DFT results

Zn7Hg3Si10As20(10-5) surface [C2] by DFT (r2SCAN) → specific surface energy 0.68 J m⁻²
Zr4CN(101) surface [I41md] by DFT (r2SCAN) → specific surface energy 2.05 J m⁻²
Al17P18H3(33-1) surface [Cm] by DFT (r2SCAN) → specific surface energy 0.89 J m⁻²
CoBe3CuO5(11-22) surface [P63mc], non-spin-polarized by r²SCAN+U (remark: may be polar) → specific surface energy 2.19 J m⁻²
MgWSiO6 [P312], (11-20) surface by DFT (r2SCAN) → specific surface energy 0.81 J m⁻²
MgLiAs(110) surface [F-43m] by r²SCAN+rVV10 → specific surface energy 0.86 J m⁻²
Al3O7P(100) surface [C2], alternative slab cut by DFT (r2SCAN) → specific surface energy 2.42 J m⁻²
CaPdGe3 [Pm-3n], (110) surface by DFT (r2SCAN) → specific surface energy 0.65 J m⁻²